First-principles data

* low-density amorphous InGaZnO4 (4.75 g/cm³), O atom (bonded to 3 In and 1 Zn; 3.87 Å from the defect) at an O vacancy (charge 0; the missing O was bonded to 2 In and 1 Ga; nearest metals Ga at 1.4 Å, In at 1.7 Å, In at 2.3 Å, Ga at 3.3 Å and Zn at 3.8 Å): r2SCAN (remark: such values missed their lab check; a learned potential made the glass) electric quadrupole coupling constant C_Q of the O-17 nucleus -0.87 MHz, electric-field-gradient (EFG) asymmetry η 0.61